Formula & Symmetry & Method & V/N [A^3/atom] \\
\hline
PdAu & I4$_{1}$/amd, #141 & r2SCAN+D3(BJ)-ATM & 16.0 \\